Simulation summary

[r2SCAN+rVV10] Cs4SnSiP4 [P-42m]: mean atomic volume = 34.7 Å3/atom
[DFT (PBEsol)] Zr3Zn [P4/mmm, #123]: mean atomic volume = 20.2 Å3/atom
[r2SCAN+rVV10] SrBeI4 [I41/a]: mean atomic volume = 35.3 Å3/atom
[DFT (PBEsol)] Sc2TaAlC2 [P63/mmc, #194]: mean atomic volume = 14.6 Å3/atom